Computed values

[WC] MnSnNi6 [P4/mmm], 2 + 2 superlattice: DOS within ~0.4 eV of E_F = 0.990 states/eV per atom, near-E_F spin polarization = 7.19 %, max. atomic spin moment m_s = 3.176 Bohr magnetons